Calculated properties

Compound & Space group & System & Functional & Result \\
\hline
Al$_2$PSb & R3m & +2.25% uniaxial strain along [0001], other dimensions held & optB88-vdW & strain energy 5.005 meV atom⁻¹; longitudinal stress in uniaxial tension (+) or compression (−) 2.808 GPa \\
Ga$_2$AlN$_3$ & I$\bar{4}$m2 & -2.25% biaxial strain in the (110) plane, other dimensions held & LDA & strain energy 17.78 meV atom⁻¹; mean biaxial stress (tension positive) -11.64 GPa \\
Sr$_3$PbSe$_4$ & P4/mmm & +1% biaxial strain in the (001) plane, other dimensions held & SevenNet-0+D3(BJ) (machine-learned potential) & strain energy 2.091 meV atom⁻¹; mean biaxial stress (tension positive) 1.088 GPa \\
VMoNbS$_6$ & Cm & +2% biaxial strain in the (001) plane, other dimensions held & HSE06+D3(BJ) & strain energy 12.12 meV atom⁻¹; mean biaxial stress (tension positive) 5.602 GPa \\
NaMg$_2$AlS$_4$ & I$\bar{4}$2m & +2.4% biaxial strain in the (100) plane, other dimensions held & PBEsol & strain energy 8.190 meV atom⁻¹; mean biaxial stress (tension positive) 2.321 GPa \\
zinc-blende ZnSe & F-43m & -0.5% uniaxial strain along [110] & SCAN & strain energy 0.226 meV atom⁻¹; longitudinal stress in uniaxial tension (+) or compression (−) -0.406 GPa \\
hcp iron & P6$_3$/mmc & +1.5% shear strain between [0001] and [1-100] & PET-OMat-S (machine-learned potential) & strain energy 0.793 meV atom⁻¹; τ 1.639 GPa \\
wurtzite BeO & P63mc & -1% uniaxial strain along [1-100] & Tersoff (force field) & strain energy 1.022 meV atom⁻¹; longitudinal stress in uniaxial tension (+) or compression (−) -4.447 GPa \\
Ge$_2$Sn$_3$ & R3m & +4.5% biaxial strain in the (0001) plane & SG4 & strain energy 35.67 meV atom⁻¹; mean biaxial stress (tension positive) 4.128 GPa \\
LaLuNb$_2$O$_8$ & Cm & -2% biaxial strain in the (001) plane & r²SCAN & strain energy 8.100 meV atom⁻¹; mean biaxial stress (tension positive) -4.796 GPa \\
Ac2Lu2Te5S & Cm & -0.8% biaxial strain in the (010) plane & PET-MAD-S 1.6 (machine-learned potential) & strain energy 1.376 meV atom⁻¹; mean biaxial stress (tension positive) -0.826 GPa \\
MnCoPtNi & Pmmm & -0.75% biaxial strain in the (001) plane & MACE-MPA-0 (machine-learned potential) & strain energy 1.274 meV atom⁻¹; mean biaxial stress (tension positive) -2.154 GPa \\